DFT results

r²SCAN run on Pd₂AgAu (P4/mmm, tetragonal) finished: ε″ (interband, 3 eV) = 11, ε″ (interband, 5 eV) = 4.9